Task: estimate the r²SCAN result for selenium-site bromine (Br_Se) in Sc5CSe4 (I4/m, no. 87) (1 out of 12).
Answer: density of states within about 0.4 eV of the Fermi level 0.483 states/eV per atom

Q: What does BEEF-vdW give for neutral carbon at an interstitial site (C_i) in Zr10Si7 (P-31m, no. 162) (34-atom supercell)?
A: The density of states within about 0.4 eV of the Fermi level is 0.612 states/eV per atom.

Task: estimate the r²SCAN result for a 2D sheet of ordered BiSbTe0.5Se2.5.
Answer: mean distance to the nearest neighbour 2.876 Å, height between the outermost atoms 7.203 Å, lattice constant a 4.138 Å, lattice constant b 7.165 Å, mean distance from Te to its 3 nearest neighbours 3.122 Å and mean distance from Se to its 3 nearest neighbours 2.879 Å

Q: What does HISS give for Li3CdTi4Al4Ga4 (Fmm2, no. 42)?
A: The volume is 15 Å³ per atom.

Q: What does HSE give for a (1 0 0)-oriented surface of NaCuZrTe3 (Pnma, no. 62) (7.4 Å thick)?
A: The electron affinity is 3.4 eV.

Task: estimate the r²SCAN result for CaMg2Ag4 (I4/mmm).
Answer: lattice constant a 7.103 Å, lattice constant c 5.625 Å, density 6.087 g/cm³, mean distance to the nearest neighbour 2.832 Å and mean distance from Ca to its 20 nearest neighbours 3.512 Å

Q: What does TM give for Fe2IrRh3Pt3 (Cm) (remark: not the ground state; doubtful: it includes the strain energy of another functional's geometry)?
A: The energy of mixing from Fe2Ir4Pt3 and Fe2Rh4Pt3 in the C2/m structure is -5.291 meV/atom.

Q: What does TM give for a (1 0 0)-oriented surface of YHfSb (P4/nmm, no. 129) (8.5 Å thick)?
A: The surface energy is 1.7 J/m².

Task: estimate the r²SCAN result for a (0 1 0)-oriented surface of Pb6Se5Te (C2/m, no. 12) (6.5 Å thick).
Answer: mean distance to the nearest neighbour 3.024 Å, distance between the film's outermost nuclei 4.269 Å and shortest distance between two atoms 2.992 Å

Task: estimate the GGA-PBEsol result for ordered In0.4Al0.6P0.2As0.8 (Cm, no. 8).
Answer: longitudinal speed of sound in a polycrystal 5.099 km/s, transverse speed of sound in a polycrystal 2.818 km/s and elastic Debye temperature 323.1 K

Task: estimate the HSE result for RbIF (I4/mmm, no. 139).
Answer: computed smallest direct gap 2.642 eV

Task: estimate the GGA-PBEsol result for InPd2SbBi (C2/m).
Answer: computed band gap 0.0 eV

Task: estimate the r²SCAN result for a neutral La vacancy (next to 3 Pt and 4 Zn) in La4Pt3Zn (Pmm2) (32-atom cell, from the pure elements).
Answer: formation energy 2.6 eV

Task: estimate the MEAM (force field) result for a (1 0 0)-oriented surface of NiCu3 (I4/mmm, no. 139) (7.1 Å thick).
Answer: surface energy 1.5 J/m²

Task: estimate the PBE0 result for Mg2PbSnS4 (P2/m, no. 10).
Answer: computed widest gap near the Fermi level 1.735 eV and computed gap between filled and empty levels 1.735 eV

Q: What does optB88-vdW give for palladium-site bismuth (Bi_Pd) in PdSnF6 (P-31c, no. 163) (1 out of 6) (remark: doubtful: it includes the strain energy of another functional's geometry)?
A: The substitution energy is -3.9 eV.

Task: estimate the r2SCAN+rVV10 result for a neutral Se vacancy (next to 1 Cu and 3 Ti) in CuTi4InSe8 (I-4m2) (28-atom cell).
Answer: density of states within about 0.4 eV of the Fermi level 0.327 states/eV per atom, spin polarisation near the Fermi level 78.03 %, net spin moment of the cell 7.877 μB and largest spin moment on one atom 0.927 μB

Task: estimate the SevenNet-l3i5 (machine-learned potential) result for the (100) surface of ZrTa2C (Cmmm) (4.8 Å film).
Answer: surface energy 1.4 J/m²

Task: estimate the mBEEF result for selenium-site bromine (Br_Se) (3-fold site) in a sheet of As2Se3 (1 out of 27) (remark: doubtful: it includes the strain energy of another functional's geometry).
Answer: substitution energy -0.2 eV

Q: What does GGA-PBEsol give for a (1 1 0)-oriented surface of MgTiAuAg (F-43m, no. 216) (9.1 Å thick)?
A: The surface energy is 1.4 J/m².

Q: What does GGA-PBEsol give for the (010) surface of Sc3Ta2NbC6 (C2/m) (14.3 Å film)?
A: The work function is 3.8 eV.

Task: estimate the r²SCAN result for selenium-site arsenic (As_Se) (next to 1 Cd and 3 Zn) in ordered Cd0.6Zn0.4S0.4Se0.6 (Cm, no. 8) (1 out of 9) (remark: doubtful: the moment doesn't fit the electron count, so bands are partly filled on this k-mesh).
Answer: net spin moment of the cell 0.556 μB and largest spin moment on one atom 0.117 μB

Q: What does r²SCAN give for the (11-20) surface of Mg2Pd3Sb (P-3m1) (9.1 Å film)?
A: The work function is 4.1 eV.

Q: What does HSE give for a (100)-oriented film of V2MnPd8 (approximately 13 Å thick, indexed in the unit cell of the ordered structure) (remark: doubtful)?
A: The work function is 4.0 eV.